## RaGaO₆I (space group P312, No. 149)
HSE06 hybrid DFT results
theoretical smallest direct gap: 4.333 eV

## KAlSbH (space group R3m, No. 160), ε_biax = -1% in the (0001) plane
vdW-DF3-opt1 results
theoretical smallest direct gap: 2.024 eV